Calculated properties

At the PET-OMAD-S+D3(BJ) (machine-learned potential) level, SbF₃ (space group Ama2, no. 40) (at 2 GPa) (remark: doubtful: it relaxed to a cell whose proportions differ from the given one's by over 8%) shows a wavenumber of the lowest-lying optical phonon at the Brillouin zone centre (negative if imaginary) of 63.74 1/cm.
At the r2SCAN+D3(BJ) level, CsCdAs (space group C2/m) shows a wavenumber of the lowest-lying optical phonon at the Brillouin zone centre (negative if imaginary) of 29.32 1/cm.
According to PET-OMat-S (machine-learned potential), HfTi₂C₂N (space group P3m1, no. 156) has a wavenumber of the lowest-lying optical phonon at the Brillouin zone centre (negative if imaginary) of 134.3 1/cm.
According to SevenNet-l3i5 (machine-learned potential), TiNbRu₄Al₂ (space group Pmm2, no. 25) has a wavenumber of the lowest-lying optical phonon at the Brillouin zone centre (negative if imaginary) of 30.02 1/cm.
According to DFT (PBEsol), Ti₂W₃ (space group R-3m, no. 166) (+1% biaxial strain in the (0001) plane) has a wavenumber of the lowest-lying optical phonon at the Brillouin zone centre (negative if imaginary) of 145.0 1/cm.
According to DFT (PBEsol), Li₂NaTaS₄ (space group P-42m, no. 111) has a wavenumber of the lowest-lying optical phonon at the Brillouin zone centre (negative if imaginary) of 60.59 1/cm, an average electronic part of the relative permittivity of 2.761, a direction-averaged n(0) of 1.662 and a birefringence (n_e − n_o) of -0.102.
At the PET-OMAD-S (machine-learned potential) level, Zn₈SeTe₇ (space group P3m1, no. 156) (-3% biaxial strain in the (10-10) plane) shows a wavenumber of the lowest-lying optical phonon at the Brillouin zone centre (negative if imaginary) of 18.84 1/cm.
According to r2SCAN meta-GGA, SrScZn₂Ga₂ (space group P-3m1, no. 164) (on the lattice of SrYZn2Ga2) has a wavenumber of the lowest-lying optical phonon at the Brillouin zone centre (negative if imaginary) of 76.20 1/cm.